Computed values

a-HfO2/a-InGaZn4O7 interface with a nearby oxygen vacancy, 5.5 Å from interface 1 in a-InGaZn4O7, coordinated by 1 In and 3 Zn by DFT (r2SCAN) (remark: one site in one model; shallow levels aren't counted; a nearby site is lower; a lower state of another sort isn't counted; a lower structure may be missing) -> Fermi-level-independent charge state in the band gap of amorphous InGaZn4O7 2 e
a-Al2O3/a-InGaZn4O7 interface with a nearby oxygen vacancy, 0.7 Å from interface 1 in a-Al2O3, coordinated by 2 Al and 1 Zn by TASK (remark: one site in one model; shallow levels aren't counted; includes a wider rearrangement of the stack; a lower structure may be missing) -> Fermi-level-independent charge state in the band gap of amorphous InGaZn4O7 2 e